With DFT-r2SCAN, we obtain for the (100) surface of CaCo2Sn2 (I4/mmm) (6.3 Å film) an electronic density of states near the Fermi level (within about 0.2 eV) of 0.638 states/eV per atom, a spin polarization near EF of -6.23 % and a largest local spin magnetic moment μ_spin of 1.898 μB.
With DFT-HSE06, we obtain for Cr₂ZrS₄(001) (#12) (film 10.8 angstroms in thickness) an electronic density of states near the Fermi level (within about 0.2 eV) of 0.286 states/eV per atom, a spin polarization near EF of 44.40 % and a largest local spin magnetic moment μ_spin of 3.297 μB.
Calculations on the (101) surface of Y3CuZn2 (P4/mmm) (13.2 Å film) with r²SCAN+D3(BJ)-ATM yield an electronic density of states near the Fermi level (within about 0.2 eV) of 0.806 states/eV per atom.
With HSE03, we obtain for PtAg₃(311) (#221) (film 3.6 angstroms in thickness) (remark: doubtful) an electronic density of states near the Fermi level (within about 0.2 eV) of 0.290 states/eV per atom.
With DFT (LDA), we obtain for Hf₆GaBi₂(101̄0) (#189) (film 6.6 angstroms in thickness) an electronic density of states near the Fermi level (within about 0.2 eV) of 1.117 states/eV per atom.
Calculations on Sr₂Pd₂Ag(100) (#127) (film 7.4 angstroms in thickness) with WC (remark: doubtful) yield an electronic density of states near the Fermi level (within about 0.2 eV) of 0.369 states/eV per atom.
Calculations on the (111) surface of Fe3Ge (Pm-3m) (8.3 Å film) with DFT (LDA) yield an electronic density of states near the Fermi level (within about 0.2 eV) of 0.706 states/eV per atom, a spin polarization near EF of -53.60 % and a largest local spin magnetic moment μ_spin of 2.388 μB.
Calculations on the (001) surface of TiZnBi (I4/mmm) (13.7 Å film) with DFT (LDA) yield an electronic density of states near the Fermi level (within about 0.2 eV) of 0.651 states/eV per atom.
Calculations on a (100)-oriented film of CaScSe₂ (approximately 8 Å thick, {110} in cubic notation, with barium replacing the outermost calcium) with WC yield an electronic density of states near the Fermi level (within about 0.2 eV) of 0.464 states/eV per atom.
Calculations on Ir₂Co₅(001) (#12) (film 5.6 angstroms in thickness) with DFT-PBEsol (remark: doubtful: two programs disagree under PBEsol) yield an electronic density of states near the Fermi level (within about 0.2 eV) of 1.690 states/eV per atom, a spin polarization near EF of -38.27 % and a largest local spin magnetic moment μ_spin of 1.758 μB.
Calculations on Sc₂HfNiCu₂Al₃ (#38) with DFT-HSE06 yield an electronic density of states near the Fermi level (within about 0.2 eV) of 0.354 states/eV per atom.
With DFT-HSE06, we obtain for the (001) surface of Zr2CrN3 (Immm) (9.3 Å film) an electronic density of states near the Fermi level (within about 0.2 eV) of 0.238 states/eV per atom, a spin polarization near EF of 25.41 % and a largest local spin magnetic moment μ_spin of 2.704 μB.